Computed values

crystal  space group  method  ΔE$_f$ [eV atom⁻¹]
rhombohedral Li4 Ni9 Si3  R32  r2SCAN  -0.3
monoclinic Br5 Mn4 P1  C2/m  r2SCAN+U+rVV10  -1.0
tetragonal B4 Ir4 Pr1  P4$_2$/n  PBE  -0.6
ThCr2B6  Immm  r2SCAN  -0.6